First-principles data

We ran r²SCAN on CrNdS3 (Pnma) (for T = 300 K) and found that its wavenumber below which vibrational modes carry 50% of the heat current is 61 1/cm and its wavenumber below which vibrational modes carry 90% of the heat current is 180 1/cm.